| Compound | Symmetry | Case | Theory | Remark | Principal ⁸⁹Y hyperfine value (smallest in size) [MHz] | Principal ⁸⁹Y hyperfine value (middle in size) [MHz] | Principal ⁸⁹Y hyperfine value (largest in size) [MHz] |
|---|---|---|---|---|---|---|---|
| cubic Y2O3 | Ia-3 | Ge on Y's site next to N on O's site, charge +1, spin 1/2, on the Y site with 6 O at a mean 2.28 Å, about C1 symmetry, nucleus: Y with 5 O at 2.18 to 2.34 Å and 1 N at 2.61 Å, 2.61 Å from the atom with the most spin | DFT-HSE06 | the isotropic part lacks core polarization | -0.81 | -0.85 | -8.33 |